Computed values

When Cs5GdS4 in P42/nmc is calculated with PBE, the max. atomic moment is 6.91 μB, the μ0M is 0.15 T and the energy of the lowest non-ferromagnetic order relative to the ferromagnetic state is 0.0 meV per magnetic atom.
When CrGeNbO6 in P42nm is calculated with r²SCAN+U, the max. atomic moment is 2.41 μB, the μ0M is 0.00 T and the energy of the lowest non-ferromagnetic order relative to the ferromagnetic state is -4.2 meV per magnetic atom.
We ran r2SCAN on Mo2Mn3Si in P63/mmc and found that its max. atomic moment is 2.45 μB, its μ0M is 0.00 T, its absolute spin polarisation at the Fermi level is 0.0 % and its energy of the lowest non-ferromagnetic order relative to the ferromagnetic state is -52 meV per magnetic atom.
When Li2V5O7 in P-1 is calculated with r2SCAN, the max. atomic moment is 1.88 μB, the μ0M is 0.00 T and the energy of the lowest non-ferromagnetic order relative to the ferromagnetic state is -271 meV per magnetic atom.
We ran HSE06 on RbHgF4 in Cmmm and found that its max. atomic moment is 0.35 μB, its μ0M is 0.00 T and its energy of the lowest non-ferromagnetic order relative to the ferromagnetic state is -14 meV per magnetic atom.
When Nb3Cl8 in P3m1 is calculated with r²SCAN+rVV10, the max. atomic moment is 0.17 μB, the μ0M is 0.00 T and the energy of the lowest non-ferromagnetic order relative to the ferromagnetic state is -2 meV per magnetic atom.
When Mn3Sb2Te2 in C2/m is calculated with PBE, the max. atomic moment is 3.33 μB, the μ0M is 0.00 T, the absolute spin polarisation at the Fermi level is 0.0 % and the energy of the lowest non-ferromagnetic order relative to the ferromagnetic state is -12 meV per magnetic atom.
When KMnBr3 in Pnma is calculated with r²SCAN+U+rVV10, the max. atomic moment is 4.54 μB, the μ0M is 0.00 T and the energy of the lowest non-ferromagnetic order relative to the ferromagnetic state is -27 meV per magnetic atom.
When MgMnWBr7 in P2/c is calculated with r²SCAN+U+rVV10, the max. atomic moment is 4.55 μB, the μ0M is 0.00 T and the energy of the lowest non-ferromagnetic order relative to the ferromagnetic state is -88 meV per magnetic atom.
We ran r²SCAN+U on Cs2NiFeO4 in I-4 and found that its max. atomic moment is 3.81 μB and its μ0M is 0.64 T.
We ran r²SCAN+U+rVV10 on delafossite AgCrO2 in R-3m and found that its max. atomic moment is 2.42 μB, its μ0M is 0.00 T and its energy of the lowest non-ferromagnetic order relative to the ferromagnetic state is -6 meV per magnetic atom.
We ran r2SCAN on NbMn6Ga2Ge4 in P6/mmm and found that its max. atomic moment is 2.58 μB, its μ0M is 0.00 T, its absolute spin polarisation at the Fermi level is 0.0 % and its energy of the lowest non-ferromagnetic order relative to the ferromagnetic state is -23.1 meV per magnetic atom.
We ran r2SCAN on Mg4Mn2GeO8 in I4/mmm and found that its max. atomic moment is 4.10 μB, its μ0M is 0.00 T and its energy of the lowest non-ferromagnetic order relative to the ferromagnetic state is -98.7 meV per magnetic atom.
When UZrN2 in I41/amd is calculated with r2SCAN (remark: the magnetic order is undecided), the max. atomic moment is 1.33 μB, the μ0M is 0.38 T, the absolute spin polarisation at the Fermi level is 3 % and the energy of the lowest non-ferromagnetic order relative to the ferromagnetic state is 2 meV per magnetic atom.
When OsOF2 in Cmc21 is calculated with r²SCAN+rVV10, the max. atomic moment is 0.76 μB, the μ0M is 0.00 T and the energy of the lowest non-ferromagnetic order relative to the ferromagnetic state is -160 meV per magnetic atom.
When AlCr3O6 in R3 is calculated with r²SCAN+U, the max. atomic moment is 2.45 μB, the μ0M is 0.37 T and the energy of the lowest non-ferromagnetic order relative to the ferromagnetic state is -45 meV per magnetic atom.